Calculated properties

Within r2SCAN+U, LaCrWO6 in P-31c is found to have a mean Bader charge (La) of 2.31 e, a mean Bader charge (Cr) of 1.88 e, a mean Bader charge (W) of 3.21 e and a mean Bader charge (O) of -1.23 e.

Within DFT (r2SCAN), AgAu4 in C2/m is found to have a mean Bader charge (Ag) of 0.27 e and a mean Bader charge (Au) of -0.07 e.

Within r2SCAN+rVV10, Na6Si2Se7 in C2/c is found to have a mean Bader charge (Na) of 0.86 e, a mean Bader charge (Si) of 2.24 e and a mean Bader charge (Se) of -1.37 e.

Within DFT (r2SCAN), Hf2TiCu4Si4 in Immm is found to have a mean Bader charge (Hf) of 1.60 e, a mean Bader charge (Ti) of 1.35 e, a mean Bader charge (Cu) of -0.45 e and a mean Bader charge (Si) of -0.69 e.